According to r2SCAN meta-GGA, Sc4Ni2Cu3 in P-3m1 has a shear modulus of 29.3 GPa, a Young's modulus of 80.0 GPa, a Poisson ratio of 0.37, a density of 5.70 g/cm³, a hydrostatic bulk modulus of 97.9 GPa and a universal anisotropy index of 0.74.

According to r2SCAN meta-GGA, tetragonal Ba1 Cu1 Ge2 Zn1 in I-4m2, No. 119 has a shear modulus of 41.6 GPa, a Young's modulus of 103 GPa, a Poisson ratio of 0.24, a density of 6.60 g/cm³, a hydrostatic bulk modulus of 66.0 GPa and a universal anisotropy index of 0.33.

At the r2SCAN meta-GGA level, tetragonal Ni1 O2 Rb3 in P4_12_12, No. 92 shows a shear modulus of 11.5 GPa, a Young's modulus of 29.8 GPa, a Poisson ratio of 0.29, a density of 4.02 g/cm³, a hydrostatic bulk modulus of 22.4 GPa and a universal anisotropy index of 0.93.

At the r2SCAN meta-GGA level, orthorhombic Ag1 Ba2 F8 in Immm, No. 71 shows a shear modulus of 20.8 GPa, a Young's modulus of 54.6 GPa, a Poisson ratio of 0.31, a density of 5.26 g/cm³, a hydrostatic bulk modulus of 46.8 GPa and a universal anisotropy index of 1.3.

According to r2SCAN meta-GGA, tetragonal Mg2 Sn1 Ti1 in P4/mmm, No. 123 has a shear modulus of 52.1 GPa, a Young's modulus of 124 GPa, a Poisson ratio of 0.19, a density of 4.45 g/cm³, a hydrostatic bulk modulus of 67.2 GPa and a universal anisotropy index of 0.31.

At the r2SCAN meta-GGA level, tetragonal Al1 Cu2 Y5 in I4/mcm, No. 140 shows a shear modulus of 14.3 GPa, a Young's modulus of 39.7 GPa, a Poisson ratio of 0.38, a density of 4.98 g/cm³, a hydrostatic bulk modulus of 56.6 GPa and a universal anisotropy index of 0.73.

At the r2SCAN meta-GGA level, tetragonal Sb1 Sc2 in I4/mmm, No. 139 shows a shear modulus of 37.2 GPa, a Young's modulus of 95.2 GPa, a Poisson ratio of 0.28, a density of 5.00 g/cm³, a hydrostatic bulk modulus of 69.7 GPa and a universal anisotropy index of 0.37.

According to r2SCAN meta-GGA, trigonal B4 Ba1 Pt6 in P-3m1, No. 164 has a shear modulus of 40.4 GPa, a Young's modulus of 113 GPa, a Poisson ratio of 0.39, a density of 12.7 g/cm³, a hydrostatic bulk modulus of 174 GPa and a universal anisotropy index of 2.6.

According to r2SCAN meta-GGA, tetragonal Al1 Ge1 Mg2 Rh4 in P4/mmm, No. 123 has a shear modulus of 98.0 GPa, a Young's modulus of 249 GPa, a Poisson ratio of 0.27, a density of 8.43 g/cm³, a hydrostatic bulk modulus of 179 GPa and a universal anisotropy index of 0.00.

According to r2SCAN meta-GGA, orthorhombic Ag1 La1 Zn3 in Cmcm, No. 63 has a shear modulus of 20.4 GPa, a Young's modulus of 56.2 GPa, a Poisson ratio of 0.38, a density of 7.30 g/cm³, a hydrostatic bulk modulus of 75.3 GPa and a universal anisotropy index of 0.35.

At the r2SCAN meta-GGA level, monoclinic Ge1 Mn4 Ni4 Si3 in Pm, No. 6 shows a shear modulus of 81.5 GPa, a Young's modulus of 206 GPa, a Poisson ratio of 0.27, a density of 6.91 g/cm³, a hydrostatic bulk modulus of 145 GPa and a universal anisotropy index of 0.58.

At the r2SCAN meta-GGA level, La4IrIn3 in P4/mmm shows a shear modulus of 19.8 GPa, a Young's modulus of 52.9 GPa, a Poisson ratio of 0.34, a density of 7.88 g/cm³, a hydrostatic bulk modulus of 53.7 GPa and a universal anisotropy index of 0.61.

At the r2SCAN meta-GGA level, orthorhombic Au1 La1 O1 Se1 in Cmme, No. 67 shows a shear modulus of 33.1 GPa, a Young's modulus of 86.9 GPa, a Poisson ratio of 0.31, a density of 8.61 g/cm³, a hydrostatic bulk modulus of 77.3 GPa and a universal anisotropy index of 0.85.

According to r2SCAN meta-GGA, monoclinic Rb2Ti6O13 (rubidium hexatitanate) in C2/m, No. 12 has a shear modulus of 61.0 GPa, a Young's modulus of 158 GPa, a Poisson ratio of 0.30, a density of 4.05 g/cm³, a hydrostatic bulk modulus of 125 GPa and a universal anisotropy index of 0.57.

According to r2SCAN meta-GGA, cubic Co1 Fe1 Mn1 Si1 in F-43m, No. 216 has a shear modulus of 132 GPa, a Young's modulus of 335 GPa, a Poisson ratio of 0.27, a density of 7.63 g/cm³, a hydrostatic bulk modulus of 238 GPa and a universal anisotropy index of 0.68.

At the r2SCAN meta-GGA level, monoclinic Pd1 Si2 Zr2 in C2/m, No. 12 shows a shear modulus of 87.5 GPa, a Young's modulus of 222 GPa, a Poisson ratio of 0.27, a density of 6.71 g/cm³, a hydrostatic bulk modulus of 161 GPa and a universal anisotropy index of 0.39.